Calculated properties

DD-PBE0 on HSE06 geometries run on wurtzite aluminum nitride [P6₃mc], Al-on-N antisite (Al_{N}), charge -1, spin 1/2, about Cs symmetry, nucleus: Al with 3 N at 1.91 to 1.92 Å and 1 Al at 2.27 Å, 2.27 Å from the atom with the most spin finished: quadrupole coupling eQVzz/h of ²⁷Al = -2.47 MHz, net spin on the atom (in its Voronoi cell) = -0.001 electrons
transition-state theory on rev-vdW-DF2//r²SCAN+rVV10 run on amorphous Ta₂O₅ with 4.7 OH per 100 Å² of surface, bis(2,4-dimethylpentadienyl)ruthenium adsorbed, 1.27 nm² surface unit cell, gas-phase pressure of 10 Pa (remark: not checked against measurements; one patch of a glass that a learned potential made; the slab has a lower form) finished: log10 of the equilibrium fractional coverage by the intact molecule, ignoring reactions (250 °C) = -4.6
harmonic transition-state theory on r²SCAN+rVV10//rev-vdW-DF2 run on the reaction TiCpCl3* + AlH(CH3)2* → TiCpCl2* + AlH(CH3)2Cl* on Al-terminated γ-TiAl(110) (remark: the same calculation in rev-vdW-DF2 missed its lab check on barriers; the energy of spin polarization is rev-vdW-DF2's; DFT didn't follow the whole path; the slab's lower magnetic state isn't used) finished: log10 of the forward rate constant in s⁻¹ (200 °C, per site at unit coverages) = 7.2, log10 of the forward rate constant in s⁻¹ (300 °C, per site at unit coverages) = 7.9, log10 of the forward rate constant in s⁻¹ (400 °C, per site at unit coverages) = 8.4
RPBE run on single Ru adatom on the W(110) surface whose outermost layer is one-quarter Ga (remark: the same calculation in r2SCAN+rVV10 missed its lab check on metal adatoms; the added element's arrangement is assumed) finished: adsorption energy from the free atom (negative if bound) = -5.642 eV
CCSD(T)//PBE0-D3(BJ) run on the gas-phase reaction NbBr4 → NbBr3 + Br (remark: not checked against measurements) finished: reaction enthalpy at 298 K = 336.5 kJ/mol
r²SCAN+rVV10//rev-vdW-DF2 run on solid Ir(C5Me5)(allyl)(C2F5) (C2F5 has SMILES F[C-](F)C(F)(F)F), P1̄ molecular crystal with 4 formula units in the primitive unit cell (remark: the same calculation in rev-vdW-DF2 missed its lab check on differences between like compounds) finished: static sublimation energy (no vibrations) = 131.2 kJ/mol, sublimation enthalpy at 298 K (estimated as the static energy minus 2RT) = 126.3 kJ/mol
DFT-r2SCAN run on CuAl2 [I4/mcm], free-standing 0.57 nm thick (110) film, 5 atomic layers, both faces Al-terminated and cut 1.35 Å above the next Al layer, with 4.9 O atoms/nm² adsorbed in an ordered layer on the top face, 300 K, current along [001] (remark: not checked against measurements) finished: ballistic conductance per width (Fermi level shifted by -0.2 eV) = 2.19 G₀/nm, ballistic conductance per width (Fermi level shifted by -0.1 eV) = 2.23 G₀/nm, ballistic conductance per width (Fermi level shifted by +0.1 eV) = 3.55 G₀/nm, ballistic conductance per width (Fermi level shifted by +0.2 eV) = 4.29 G₀/nm
HSE06 on r²SCAN geometries run on low-density non-crystalline InGaZnO₄ (mass density 5.53 g/cm³), O atom (bonded to 4 In; 3.59 Å from the defect) at an O vacancy holding one H (charge +1; as H on metal; the missing O was bonded to 2 In and 1 Zn; nearest metals In at 2.1 Å, In at 2.1 Å, Zn at 2.7 Å, Zn at 3.6 Å and Zn at 3.6 Å) (remark: such values missed their lab check; a learned potential made the glass) finished: quadrupole coupling C_Q of ¹⁷O = 2.28 MHz
PBE0-D3(BJ) run on gaseous AlF3(NH2Me) finished: dipole moment = 6.40 D, HOMO energy = -10.31 eV, calculated HOMO-LUMO gap = 9.40 eV, zero-point energy = 200.2 kJ/mol, standard entropy at 298 K = 369 J/(mol K), harmonic wavenumber of the strongest infrared band = 874 cm-1
B2GP-PLYP-D3(BJ)//ωB97X-D3(BJ) run on gaseous TiCl2Br, name: bromodichlorotitanium finished: vertical ionization energy = 8.78 eV
r²SCAN + Boltzmann transport with electron-phonon scattering run on TiP-type hafnium phosphide [P6₃/mmc] (remark: this method missed its lab check on Hall coefficients for a constant mean free path) finished: ordinary weak-field Hall coefficient at 295 K (negative if electron-like) (field along a) = -17.6 ×10⁻¹⁰ m³/C, ordinary weak-field Hall coefficient at 295 K (negative if electron-like) (field along c) = -7.25 ×10⁻¹⁰ m³/C, ordinary weak-field Hall coefficient at 295 K (negative if electron-like) (averaged over directions) = -14.1 ×10⁻¹⁰ m³/C, phonon-limited Hall mobility at 295 K (from the means over directions) = 51 cm²/(V s)
DFT-r2SCAN run on zinc-blende ZnS [F-43m], N on S's site, in its lowest form at each charge (remark: not checked against measurements) finished: isotropic principal value of the elastic dipole (positive if it expands the crystal) (charge -1, Fermi level at the valence band top) = -9.6 eV
DFT (LDA) run on ZrO₂ (polar orthorhombic, No. 29) doped with Y and Nb on 3.12% and 3.12% of the cation sites respectively, zero external stress, single Zr₃₀YNbO₆₄ SQS cell, concerted ferroelectric switching via tetragonal geometry (remark: the same calculation in r2SCAN+rVV10 missed its lab check; real films switch at far lower fields) finished: intrinsic coercive field from the path's steepest slope (forward) = 10.3 MV/cm, intrinsic coercive field from the path's steepest slope (backward) = 10.5 MV/cm
ωB97M-V//ωB97X-D3(BJ) run on gas-phase dissociative electron attachment e⁻ + GeMe3(NEtMe) → GeMe2(NEtMe) + CH3⁻ (remark: not checked against measurements) finished: thermochemical threshold energy at 0 K = 3.24 eV
DFT-r2SCAN run on bixbyite indium(III) oxide [Ia3̄], O self-interstitial (Oᵢ), charge +2, C1 symmetry, local vibrational mode: the 2nd highest of 2, an asymmetric O-O-O stretch finished: share of the mode's kinetic energy (on the defect's O) = 0.56, share of the mode's kinetic energy (on an O 1.46 Å from the defect's O) = 0.25, share of the mode's kinetic energy (on an O 1.44 Å from the defect's O) = 0.18, angle of the motion from a ⟨110⟩ direction (for the defect's O) = 8 degrees
rev-vdW-DF2 run on bare Ag(111), ordered monolayer of the carboxylic acid C9H18O2 (R-COOH → RCOO* + ½ H2, R = octyl), 5.56 molecules per nm², 2 per cell finished: number of gauche bonds in the tails = 0 per cell, mean number of bonds to the surface = 2.5 per molecule, mean bond length from the molecule's O to the surface's Ag = 2.31 Å
rev-vdW-DF2 run on reaction Ir(hfac)(CO)2* → Ir(CF3C(O)CC(CF3)O)(CO)2* + H* on Ir(111), hfac: hexafluoroacetylacetonate (remark: this method missed its lab check) finished: activation barrier from the adsorbed reactant = 1.06 eV, energy of the transition state relative to the gas-phase reactant = -1.79 eV
DFT-r2SCAN run on Σ5 (310)[001] symmetric tilt coincidence-site-lattice boundary in CsCl-type RuAl with S occupying the Al site, area per solute atom of 0.84 nm² (remark: not checked against measurements) finished: segregation energy from a substitutional site in bulk RuAl (negative if bound) (most stable site) = -0.81 eV
LAK on r²SCAN geometries run on amorphous In-Ga-Zn-O (In:Ga:Zn = 3:1:2), O atom (bonded to 2 In and 1 Zn; 3.48 Å from the defect) at an O vacancy (charge 0; the missing O was bonded to 1 In and 3 Zn; nearest metals In at 1.7 Å, Zn at 2.0 Å, Zn at 2.3 Å, Zn at 2.5 Å and Zn at 3.4 Å) (remark: such values missed their lab check; a learned potential made the glass; it may ionize in a larger cell) finished: quadrupole coupling C_Q of ¹⁷O = 5.30 MHz
rev-vdW-DF2 run on silanol-terminated alpha-quartz SiO₂(0001) (9.7 OH nm⁻², all geminal), ordered monolayer of the silanetriol C2H8O3Si (O-H* + R-Si(OH)3 → O-Si(OH)2R* + H2O, R = ethyl) (remark: not checked against measurements; the silanes aren't cross-linked; a small difference, which magnifies errors) finished: reaction energy per added molecule (on going from 3.25 to 4.87 per nm², negative if favourable) = -0.4 eV
DFT-r2SCAN run on amorphous indium gallium oxide with an atomic In:Ga ratio of 2:1, O atom (bonded to 3 In and 1 Ga; 2.60 Å from the defect) at an O vacancy holding one H (charge +1; as H on metal; the missing O was bonded to 3 In and 1 Ga; nearest metals In at 2.1 Å, Ga at 2.1 Å, In at 2.4 Å, In at 2.6 Å and In at 3.3 Å) (remark: not checked against measurements; a learned potential made the glass; without the cell's charged background, about 0.2 eV higher per unit of positive charge; with the core hole its sign may differ) finished: initial-state O 1s binding-energy shift (relative to its element's mean in the defect-free film) = 0.30 eV, initial-state O 1s binding-energy shift (relative to the same atom without the defect) = -0.09 eV
HSE06 on r²SCAN geometries run on amorphous In-Ga-Zn-O (In:Ga:Zn = 1:1:4), Zn atom (bonded to 4 O at 1.88 to 2.08 Å) (the 2nd highest in coupling of 3 such), pristine structure from quench run 2 (remark: such values missed their lab check; a learned potential made the glass) finished: quadrupole coupling C_Q of ⁶⁷Zn = -21.8 MHz
rev-vdW-DF2 run on NH₂* on C-precovered Rh(111), 4.0 C nm⁻², lateral cell area: 1.01 nm² finished: net Bader charge on the adsorbate = -0.19 e, work function change on adsorption = -0.49 eV, highest harmonic wavenumber of the adsorbate = 3424 cm-1
transition-state theory on optB88-vdW//r²SCAN+rVV10 run on clean Cu(111), reaction [C5H7N2]* + Ru(tmm)(CO)3 → [C5H7N2]Ru(tmm)(CO)2* + CO (Ru(tmm)(CO)3 = tricarbonyl(trimethylenemethane)ruthenium) at a full inhibitor layer of 1,3-dimethylimidazol-2-ylidene (bound by IMe → C5H7N2* + ½ H2; 3.4 per nm²), less one molecule per cell,, 1.48 nm² surface unit cell, gas-phase pressure of 10 Pa (remark: not checked against measurements; from a constrained structure, not a true saddle; with estimated vibrations) finished: log10 of the rate constant of the reaction from the adsorbed state in s⁻¹ (250 °C) = -18.2
DFT-r2SCAN run on wurtzite GaN with Sc on 33.3% of the cation sites, stress-free, one quasi-random Ga32Sc16N48 cell, single domain (remark: not checked against measurements) finished: elastic constant C11 = 285 GPa, elastic constant C12 = 138 GPa, elastic constant C13 = 121 GPa, elastic constant C33 = 236 GPa, elastic constant C44 = 78 GPa
ωB97X-D3(BJ) run on gaseous CoBr, name: cobalt monobromide finished: Co-Br distance = 2.237 Å
RPBE + harmonic transition-state theory on rescaled r²SCAN geometries and vibrations run on tungsten semicarbide (W₂C) [P3̄1m], H interstitial migration, tunnelling ignored, direction of most rapid transport, along the (001) planes, exposed to 1 bar of H₂ gas, dilute limit assumed, formation of compounds disregarded (remark: not checked against measurements; reaching this path from the most stable site may cost more) finished: log10 of the permeability in atoms/(m s) (100 °C) = 3.7, log10 of the permeability in atoms/(m s) (400 °C) = 10.4, log10 of the permeability in atoms/(m s) (800 °C) = 13.6
r²SCAN+rVV10 run on RuCp2 adsorbed on Co(0001), with a full layer of H in fcc hollows, intact molecule, surface coverage 1.19 nm^-2 finished: net Bader charge on the adsorbate = 0.02 e, work function change on adsorption = -0.41 eV, magnitude of the adsorbate's Hirshfeld spin moment = 0.01 μB
LAK run on TiNiAs [Pnma], r2SCAN-optimized geometry with lattice parameters b < a < c finished: product ρλ of resistivity and mean free path (constant mean free path, along a) = 15.6 ×10⁻¹⁶ Ω m², product ρλ of resistivity and mean free path (constant mean free path, along b) = 28.5 ×10⁻¹⁶ Ω m², product ρλ of resistivity and mean free path (constant mean free path, along c) = 23.6 ×10⁻¹⁶ Ω m², product ρλ of resistivity and mean free path (constant mean free path, from the conductivity's mean over directions) = 21.2 ×10⁻¹⁶ Ω m²
CCSD(T)//ωB97X-D3(BJ) run on gas-phase proton-transfer reaction IrH(CO)₄ + HCl → IrCl(CO)₄ + H₂ (remark: the same calculation in ωB97M-V missed its lab check on transition metals' reaction enthalpies) finished: reaction enthalpy at 298 K = 17.6 kJ/mol
optB88-vdW//r²SCAN+rVV10 run on clean (100)-oriented TiN surface, bis(ethylcyclopentadienyl)ruthenium adsorbed on a full inhibitor layer of butylphosphonic acid (bound by BuPO3H2 → PC4H10O3* + ½ H2; 5.6 per nm²), slab cell with a surface area of 1.78 nm² (remark: not checked against measurements; its electronic state is in doubt) finished: molecular adsorption energy (negative if bound) = -0.60 eV
scalar-relativistic r²SCAN run on Mg + Os system (two neutral atoms in free space), best candidate found for the electronic ground state finished: highest occupied orbital energy (2 Å apart) = -3.98 eV, highest occupied orbital energy (2.2 Å apart) = -4.11 eV, highest occupied orbital energy (2.4 Å apart) = -4.27 eV